First-principles data

ScYAlN₃ in P-3m1 was studied in PBEsol (remark: without LO-TO splitting), where its highest-frequency Γ mode without LO–TO splitting equals 672 cm⁻¹.